Simulation summary

Compound	Symmetry	Case	Method	Calculated band gap [eV]
AuF2	Cmce	uniaxial [001] strain of -1%	rVV10	0.00